Simulation summary

We ran r²SCAN+U on BaCo2Mn2O8 [C2/m] and found that its incompressibility is 99 GPa.